Calculated properties

compound & space group & system & functional & remark & result \\
\hline
orthorhombic K$_{2}$MnO$_{2}$ & No. 72 & - & GGA-PBE & - & net magnetization 0.00 μB/atom \\
hexagonal As$_{2}$ClCuO$_{3}$ & No. 183 & - & r2SCAN+rVV10 & - & calculated band gap 1.92 eV \\
Na2HgMoF4 & I4/mmm & - & HSE & - & mean atomic volume 20.1 Å³/atom \\
GeH2Cl2 & Cmc21 & - & rev-vdW-DF2 & - & formation energy per atom -0.49 eV atom⁻¹ \\
rhombohedral NaO$_{3}$Os & No. 167 & - & r²SCAN & - & modulus of rigidity (G) 87 GPa; Young's modulus E 225 GPa \\
monoclinic LuNa$_{2}$O$_{4}$Tl & No. 10 & - & r²SCAN & - & mass loss as O$_{2}$ in the first decomposition step 3.3 % \\
orthorhombic MgPbSnSr$_{3}$ & No. 26 & - & r2SCAN with spin-orbit coupling & - & r²SCAN band gap including spin–orbit coupling 0.05 eV \\
CsPrMo2O8 & Pccm & - & HSE & - & formation energy per atom -2.44 eV atom⁻¹ \\
monoclinic Cl$_{2}$Hg$_{2}$P & No. 12 & - & HSE & - & calculated minimum direct energy gap 3.21 eV \\
orthorhombic BeMnNi$_{6}$Te & No. 38 & - & r2SCAN+rVV10 & - & formation energy per atom -0.18 eV atom⁻¹ \\
cubic BiPd$_{4}$Sn$_{7}$ & No. 215 & - & r²SCAN & - & calculated density 8.74 g/cm3; energy above the lowest-energy combination of other phases 33 meV/atom; atomisation energy per atom 3.76 eV atom⁻¹; electronic DOS g(E$_{F}$) 0.43 per eV per atom \\
orthorhombic Ba$_{2}$Bi$_{2}$Ca & No. 36 & - & r2SCAN+rVV10 & - & net magnetization 0.00 μB/atom \\
hexagonal CePtSi & No. 187 & - & r²SCAN & the magnetic order is undecided & net magnetization 0.25 μB/atom \\
ThReO4(PO4) & I-4m2 & - & r²SCAN & - & modulus of rigidity (G) 18 GPa; Young's modulus E 50 GPa \\
cubic MnNb & No. 221 & - & r²SCAN & - & mean atomic volume 14.2 Å³/atom \\
rhombohedral Ni$_{3}$O$_{6}$Te & No. 148 & gap: HSE06, wavelength: 589, thickness: 500 & r2SCAN+U with independent particles and HSE06's gap, at 589 nm & - & refractive index at 589 nm (for photon energies below the direct gap) 2.07; optical birefringence at λ = 589 nm (provided ħω is below the direct bandgap) 0.093 \\